Calculated properties

[rigid-ion Morse (force field)] ordered Mg₀.₄Zn₀.₆O (Imm2, no. 44), [100] axis strained uniaxially by -1%: mean atomic volume = 11.8 Å^3/atom